Calculated properties

When Zr₆PtSi₂ [P6̄2m] is calculated with DFT-r2SCAN, the ρλ along the worst axis is 35.5 ×10⁻¹⁶ Ω m².
We ran DFT-r2SCAN on MgCo₄P₂ [P4₂/mnm] and found that its unscreened Drude ħω_p is 2.63 eV, its smallest principal Drude plasma energy ħω_p is 2.25 eV, its lowest plasmon energy is 20.35 eV, its −ε′/ε″ (633 nm) is 0.27, its solar absorptivity of the opaque material is 40 % and its visible light transmission (VLT) through a 10 nm film is 23 %.